crystal, symmetry, system, functional, τ_ideal on (001) along [100] [GPa], shear strain at maximum shear stress [%]
IrNdSi3, "I4mm, no. 107", "plane: (0 0 1), along: 1 0 0", r2SCAN, 15.2, 26